Computed values

Within RPBE//r2SCAN+rVV10, the removal of one surface atom as AlF3(g) on HF-modified α-Al2O3(0001) (5.1 molecules/nm² adsorbed on the bare surface) (1.37 nm² cell) (remark: not checked against measurements; a rebuilt layer, which a real surface needn't reach; an upper bound) is found to have an E_removal (easiest site found, any ligands from the surface) of 4.06 eV.

Within rev-vdW-DF2//r2SCAN+rVV10, the removal of one surface atom as NF3(g) on TiN(100), bare before modification, with each of 2.8 N per nm² replaced by 3 F (0.71 nm² cell) (remark: not checked against measurements; a rebuilt layer, which a real surface needn't reach; an upper bound) is found to have an E_removal (easiest site found, any ligands from the surface) of 17.45 eV.